Calculated properties

Calculations on cubic AlRu (space group Pm3̄m) ((100) biaxial tension, equal in-plane strains, zero out-of-plane normal stress) with DFT (r2SCAN) (remark: run without spin, though a magnetic state lies lower at the highest stress) yield a stiffness of the softest long-wavelength acoustic wave (at 8% biaxial strain) of 57.0 GPa and a stiffness of the softest long-wavelength acoustic wave (at 10% biaxial strain) of 48.6 GPa.
With PBEsol on r2SCAN geometries, we obtain for the model's 39 Ti atoms bonded to three N and three O in the electrode in a stack of TiN(111)/o-Hf₀.₅Zr₀.₅O₂/TiN(111) heterostructure with extra O at an areal density of 5.6 nm⁻² (remark: atoms' shifts narrowly missed their lab check; one small model of the interface; the oxide has a head-to-head domain wall) a mean initial-state Ti 2p binding-energy shift (relative to the mean line inside the electrode) of 0.05 eV, a lowest initial-state Ti 2p binding-energy shift (relative to the mean line inside the electrode) of -0.04 eV and a highest initial-state Ti 2p binding-energy shift (relative to the mean line inside the electrode) of 0.24 eV.
Calculations on polar orthorhombic (Pca21) HfO2 with Ce on 12.5% of the cation sites, with the dopants filling adjacent cation planes in turn, normal to the polar phase's a axis (stress-free, Hf28Ce4O64 cell, single domain, axis 1 the long one and 3 along the polarization as counted from fluorite) with hybrid DFT (HSE06) (remark: not checked against measurements) yield an elastic constant C44 of 94 GPa, an elastic constant C55 of 82 GPa and an elastic constant C66 of 121 GPa.
With DFT (r2SCAN), we obtain for an In atom (with a share of the trapped electrons; neighbours O at 2.10, 2.13 and 2.27 Å; nearest metal In at 2.98 Å; 2.0 Å from the defect) at an O vacancy holding one H (charge -1; as H on metal; the missing O was bonded to 4 In; nearest metals In at 1.9 Å, In at 2.0 Å, In at 2.3 Å, In at 2.3 Å and Ga at 3.5 Å) in a-In–Ga–Zn–O with cation ratio In:Ga:Zn = 3:1:2 (remark: not checked against measurements; a learned potential made the glass; metals trap two of the electrons, and in HSE06 such forms are almost never as stable as charge +1; without the cell's charged background, about 0.2 eV higher per unit of positive charge; with the core hole its sign may differ) an initial-state In 1s binding-energy shift (relative to its element's mean in the defect-free film) of 0.46 eV and an initial-state In 1s binding-energy shift (relative to the same atom without the defect) of 0.05 eV.
With scalar-relativistic r2SCAN, we obtain for a neutral Fe atom interacting with a neutral Cs atom in vacuum (lowest-energy electronic state found) a highest occupied orbital energy (1.3 Å apart) of -4.57 eV, a highest occupied orbital energy (1.4 Å apart) of -4.07 eV, a highest occupied orbital energy (1.5 Å apart) of -3.65 eV, a highest occupied orbital energy (1.6 Å apart) of -3.26 eV, a highest occupied orbital energy (1.8 Å apart) of -2.77 eV and a highest occupied orbital energy (2 Å apart) of -3.38 eV.
With r2SCAN+rVV10, we obtain for 2-atom tungsten cluster on an unsupported MoS₂ monolayer with one out of 16 upper-layer S atoms missing (lowest-energy structure found, unreacted with the surface) (remark: this method missed its lab check; rests on an intact structure that is metastable against reacting with the surface; the flat form isn't level) an energy per atom relative to the bulk metal of 3.46 eV and a binding energy per atom against free atoms (positive if bound) of 4.89 eV.
With DFT (r2SCAN), we obtain for an O atom (bonded to 1 In and 3 Zn at 1.91 to 2.26 Å) in amorphous In-Ga-Zn oxide (In:Ga:Zn = 1:1:2) (defect-free, quenched sample 5) (remark: such values missed their lab check; a learned potential made the glass) a quadrupole coupling C_Q of ¹⁷O of 2.39 MHz and a field-gradient asymmetry η of 0.34.
Calculations on a Ga atom (bonded to 4 O at 1.83 to 1.90 Å) in amorphous In-Ga-Zn oxide (In:Ga:Zn = 2:3:1) (defect-free, quenched sample 2) with DFT (r2SCAN) (remark: such values missed their lab check; a learned potential made the glass) yield a quadrupole coupling C_Q of ⁷¹Ga of 10.7 MHz and a field-gradient asymmetry η of 0.69.
With r2SCAN + spin-orbit coupling + Boltzmann transport with a constant relaxation time, we obtain for tetragonal BaMgSi (space group P4/nmm) (cell and coordinates from the r²SCAN meta-GGA) (remark: the same calculation in r2SCAN missed its lab check on Hall coefficients for a constant mean free path; its Fermi surface is small, so slight doping could change this greatly; the mean Hall coefficient's sign depends on the scattering that is assumed; so anisotropic that a polycrystal's value can lie far from the mean) an ordinary weak-field Hall coefficient at 295 K (negative if electron-like) (field along a) of -37.4 ×10⁻¹⁰ m³/C, an ordinary weak-field Hall coefficient at 295 K (negative if electron-like) (field along c) of -32.6 ×10⁻¹⁰ m³/C and an ordinary weak-field Hall coefficient at 295 K (negative if electron-like) (averaged over directions) of -35.8 ×10⁻¹⁰ m³/C.
With r2SCAN ΔSCF on r2SCAN+rVV10 geometries, we obtain for an N atom (in C6H6N; bonded to H and C, and to Si of the surface) of the adsorbed product of the step OH* + aniline → NHPh* + H2O on silanol-terminated SiO₂ (α-cristobalite, (101) face) with 4.9 single ≡Si–OH sites per nm² (at a coverage of 0.61/nm²) (remark: not checked against measurements; the product may have lower forms) a core-level N 1s binding-energy shift (relative to N bonded to 2 H and C in gaseous aniline) of -0.93 eV, an initial-state part of the N 1s shift (relative to N bonded to 2 H and C in gaseous aniline) of 0.33 eV and a final-state (screening) part of the N 1s shift (relative to N bonded to 2 H and C in gaseous aniline) of -1.26 eV.
Calculations on the reaction Ta(NH2)(HI)I2* → Ta(NH2)I2* + HI* on N-terminated ε-TaN(10-11) with rev-vdW-DF2 (remark: the saddle is mainly another motion than the bond's breaking; further bonds break past the saddle) yield a Ta-I distance in the transition state (breaking bond) of 2.94 Å, a magnitude of the transition state's imaginary frequency (rigid slab) of 209 cm-1, a net Bader charge on the adsorbate in the transition state of -0.45 e and a zero-point correction to the forward barrier of -0.03 eV.
With ωB97M-V/SMD//B3LYP-D4 with 12 explicit outer waters, we obtain for the binding of C₂H₂N₃⁻ to [Au(H₂O)₂]⁺ in water to form [Au(C₂H₃N₃)(OH)] and H₂O (ligand, in any protonation state: 1,2,4-triazole) (remark: this method missed its lab check; the method's mean absolute error on like measurements is 1.8 log units) a log10 of the binding constant at 25 °C of 12.6 and a standard Gibbs energy of reaction at 25 °C of -72.1 kJ/mol.
Calculations on the aqueous cleavage of the Si-N bond of Si(NHSiH3)3-NH2 (a cluster model of silicon nitride) by water (helped by NH4⁺) (associative pathway, 3 additional explicit waters, etchant concentration 1 mol/L) with LC-ωPBE-D3(BJ)/SMD//B3LYP-D4 (remark: this method missed its lab check) yield a Gibbs energy of the reactant complex relative to the separated reactants (25 °C) of 18.6 kJ/mol, a Gibbs energy of the intermediate relative to the separated reactants (adduct, 25 °C) of 6.5 kJ/mol, a Gibbs energy of the second transition state relative to the separated reactants (Si-N breaks, 25 °C) of 12.0 kJ/mol and a Gibbs energy of the product complex relative to the separated reactants (25 °C) of -30.6 kJ/mol.
Calculations on an O atom (bonded to 4 Zn; 2.93 Å from the defect) at interstitial H (charge -1; as a hydroxyl; nearest metals Zn at 2.4 Å, Ga at 2.4 Å, Zn at 2.4 Å, Zn at 2.7 Å and Zn at 2.7 Å) in amorphous ternary oxide containing gallium and zinc in a mole ratio of 1 to 2 with HSE06 on r2SCAN geometries (remark: such values missed their lab check; a learned potential made the glass; metals trap two of the electrons, and in HSE06 such forms are almost never as stable as charge +1; the sign means little, as η is near 1) yield a quadrupole coupling C_Q of ¹⁷O of -1.69 MHz.
Calculations on a single B-for-Zr substitution 4.3 Å under the terminating Si plane of ZrSi₂(021) (axes c < a < b, B relaxes off the site) with rev-vdW-DF2 (remark: metastable, as a structure with a displaced host atom lies lower) yield a height of B above the clean surface's top atoms of -3.39 Å, a displacement of B from the lattice site of 1.47 Å, a distance from B to the nearest Si of 1.98 Å, a distance from B to the nearest Zr of 2.42 Å, a Bader charge of B of -1.41 e and a largest displacement of a host atom of 0.58 Å.
Calculations on an interstitial O2 molecule in amorphous In-Ga oxide (In:Ga = 3:1) (charge -1, as a superoxide ion, with O bonded to In at 2.24 Å, In at 2.35 Å, and O bonded to In at 2.31 Å) with DFT (r2SCAN) (remark: a learned potential made the glass) yield a O-O bond length of 1.317 Å, a highest harmonic wavenumber of the defect's atoms, with the host held of 1195 cm-1 and a mean Bader charge of that O of -0.39 e.